At the r2SCAN level, ordered Mg0.25Cd0.5Zn0.25Sb (Pc, No. 7) (temperature: 300) shows a lattice thermal conductivity in its best direction at 300 K by the Boltzmann equation in r2SCAN of 1.39 W/(m K), a mean lattice thermal conductivity with one isotope of each element at 300 K by the Boltzmann equation in r2SCAN of 1.21 W/(m K), a share of the heat-carrying phonons' scattering that is by four-phonon collisions at 300 K by the Boltzmann equation in r2SCAN of 10.2 %, a free path beyond which half of the heat is carried at 300 K by the Boltzmann equation in r2SCAN of 85.5 nm, a lattice thermal conductivity along a at 300 K by the Boltzmann equation in r2SCAN of 1.12 W/(m K) and a lattice thermal conductivity along b at 300 K by the Boltzmann equation in r2SCAN of 1.17 W/(m K).

At the DD-RSH-CAM with spin-orbit coupling level, YBO3 (yttrium borate) (R-3c, No. 167) shows a calculated band gap of 8.99 eV.

At the r²SCAN+rVV10 level, the (0001) Na2YO2 surface (P-3m1, No. 164) shows a work function of 3.65 eV.

According to r2SCAN, LuCuO2 (P42/mmc) has a mean screening shift of O 1s of 1.65 eV.

According to r2SCAN, CaLaZnNbN4 (I-4, No. 82) has a bulk modulus of 109 GPa.

At the r2SCAN level, EuDy2Ta2WN6 (Cmcm, No. 63) shows a shear modulus of 162 GPa and a Young's modulus of 402 GPa.

According to r²SCAN+rVV10, RuRh3In4 (P4/mmm, No. 123) has a bulk modulus of 183 GPa.

According to r²SCAN+rVV10, In4SeS3 (P63/mmc) has a formation energy of -0.68 eV per atom.